Q: What does HSE06 give for Ta_Mo point defect in 1L Janus MoSSe (2H), free-standing?
A: The most stable charge with Fermi level in mid gap is -1 e, the highest stable charge is 0.00 e and the lowest stable charge is -1 e.

Task: estimate the ωB97M-V without VV10//ωB97X-D3(BJ) result for gaseous Mo(NH2)3 (name: triamidomolybdenum) (remark: not checked against measurements).
Answer: mean static electronic polarizability 11.0 Å³

Task: estimate the HSE06-D3(BJ)//r²SCAN+rVV10 result for the etch step (*N)2SiF2 + CF4(g) → (*N)SiF3 + *N(CF3) (CF4 breaking the Si-N back bond; once the site has reacted with 1 HF) on a-Si<sub>3</sub>N<sub>4</sub> with coverages of 4.3 nm⁻² for F and 4.3 nm⁻² for NH (fourfold-coordinated Si, initially 1.58/1.58 Å from its F neighbors and 1.72/1.74 Å from its N neighbors, 1.72 Å bond dissociates, 1.16 nm² simulation cell) (remark: its edge-sharing tetrahedra may be unusually reactive; one patch of a glass that a learned potential made; one site of one small amorphous model; the surface is metastable, as it has a lower form).
Answer: calculated gap of the thin slab with its surface states (with the products adsorbed) 5.06 eV

Task: estimate the r²SCAN-D4//ωB97X-D3(BJ) result for the gas-phase ion-pair formation e⁻ + Ru(chd)(CO) → Ru(chd)⁻ + CO⁺ + e⁻ (chd: 1,3-cyclohexadiene) (remark: not checked against measurements).
Answer: thermochemical threshold energy at 0 K 16.02 eV

Task: estimate the HSE06 (partly with r²SCAN force constants) + T-matrix result for an As substitutional on In in cubic InP (space group F-43m) (defect charge of +2) (remark: not checked against measurements; the defect's scattering is probably a little low; a weak resonance can come from the cell's size).
Answer: resonant phonon-scattering frequency 3.0 THz

Task: estimate the HSE06 (relaxed in HSE06) result for F_O in amorphous In-Ga oxide (In:Ga = 1:2) (at an O site originally bonded to Ga at 1.79 Å, Ga at 1.83 Å) (remark: a learned potential made the glass; not checked against measurements; one site in one model).
Answer: reaction energy of filling the O vacancy (negative if favourable) (from ½F2, charge 0 when empty and +1 when filled, Fermi level at the conduction band minimum) -3.29 eV and reaction energy of filling the O vacancy (negative if favourable) (from ½F2, charge +2 when empty and +1 when filled, Fermi level at the conduction band minimum) -5.79 eV

Task: estimate the HSE06 on r²SCAN geometries result for a Ga atom (bonded to 4 O; 3.69 Å from the defect) at an O vacancy (charge +2; the missing O was bonded to 1 In, 1 Ga and 1 Zn; nearest metals Zn at 2.0 Å, Ga at 2.3 Å, In at 2.5 Å, Ga at 3.1 Å and Ga at 3.3 Å) in amorphous InGaZnO<sub>4</sub> (remark: such values missed their lab check; a learned potential made the glass).
Answer: quadrupole coupling C_Q of ⁷¹Ga -10.2 MHz

Task: estimate the rev-vdW-DF2 result for Si-terminated CoSi<sub>2</sub>(111) with an adlayer of P atoms (cell cross-section 1.12 nm^2).
Answer: work function (0.9 per nm²) 5.17 eV, mean Bader charge per adsorbate (0.9 per nm²) -0.64 e, work function (2.7 per nm²) 5.08 eV, mean Bader charge per adsorbate (2.7 per nm²) -0.22 e, work function (5.4 per nm²) 5.33 eV and mean Bader charge per adsorbate (5.4 per nm²) -0.51 e

Task: estimate the r²SCAN result for B2 NiAl (remark: not checked against measurements).
Answer: squared Drude plasma energy 53.2 eV²

Q: What does ωB97M-V//ωB97X-D3(BJ) give for the dissociation of ScH<sub>2</sub>(OH)⁻ into ScH(OH) and H⁻ in the gas phase (remark: not checked against measurements)?
A: The dissociation energy at 0 K is 2.85 eV.

Q: What does RPBE//rev-vdW-DF2 give for the reaction Zr(CH3NCH2)* → Zr* + CH3NCH2* on Si-terminated ZrSi2(021) (axes c < a < b) (remark: this method puts whole depositions too far uphill)?
A: The reaction energy (each species adsorbed separately) is 0.52 eV.

Q: What does transition-state theory with Eckart tunneling on CCSD(T)//ωB97X-D3(BJ) give for the gas-phase abstraction Zn(C2H5)2 + OH → Zn(C2H4)(C2H5) + H2O (remark: this method's rates of abstraction were about tenfold off measurements; in ωB97M-V at 300 °C it's limited by collisions, so only an upper bound; overstated, as the saddle lies below the reactants; its basis overbinds saddles with such heavy atoms, so the barrier is probably too low)?
A: The log10 of the rate constant in cm³ molecule⁻¹ s⁻¹ (100 °C, high-pressure limit) is -9.2, the log10 of the rate constant in cm³ molecule⁻¹ s⁻¹ (200 °C, high-pressure limit) is -9.2, the log10 of the rate constant in cm³ molecule⁻¹ s⁻¹ (300 °C, high-pressure limit) is -9.2 and the log10 of the rate constant in cm³ molecule⁻¹ s⁻¹ (400 °C, high-pressure limit) is -9.1.

Q: What does r²SCAN give for wurtzite Al0.67Sc0.33N with O on 6.25% of the anion sites and compensating vacancies on 2.08% of the cation sites (stress-free, one quasi-random Al31Sc16N45O3 cell) (remark: not checked against measurements)?
A: The lattice constant a is 3.265 Å and the lattice constant c is 5.016 Å.

Task: estimate the r²SCAN+rVV10 result for a C atom (in CH3OS; bonded to 3 H and S) of reacted MeSO3H (split into CH3OS (on Mo), O (on Mo) and OH (on Mo)) on clean Mo(110) surface (coverage 0.89 × 10¹⁴ cm⁻²) (remark: other products may be lower).
Answer: bond length C-H 1.09 Å, bond length C-S 1.80 Å and height above the adsorbate-free surface's top heavy atom 3.6 Å

Q: What does HSE06 on r²SCAN geometries give for a Zn atom (neighbours O at 1.93, 1.95, 2.01 and 2.10 Å; nearest metal Zn at 2.76 Å; 5.08 Å from the defect) at an O vacancy (charge +1; the missing O was bonded to 1 Ga and 3 Zn; nearest metals Ga at 1.9 Å, Zn at 2.2 Å, Zn at 2.3 Å, Zn at 2.5 Å and Zn at 3.5 Å) in Ga-Zn-O in the amorphous phase (Ga:Zn at. ratio 1:2) (remark: a learned potential made the glass; it may ionize in a larger cell; this form is never the stable one in HSE06)?
A: The net s spin on the atom (in its PAW sphere) is 0.005 electrons, the net p spin on the atom (in its PAW sphere) is 0.004 electrons and the net d spin on the atom (in its PAW sphere) is 0.001 electrons.

Q: What does r²SCAN + a Boltzmann size-effect model give for CsCl-type OsSi ((001) single crystal, transport along [100], fully diffuse surface scattering (p = 0)) (remark: not checked against measurements; its bulk resistivity comes from a calculation that missed its lab check)?
A: The thin-film resistivity at 295 K (5 nm thick) is 13.2 μΩ cm, the thin-film resistivity at 295 K (10 nm thick) is 9.21 μΩ cm and the thin-film resistivity at 295 K (20 nm thick) is 6.96 μΩ cm.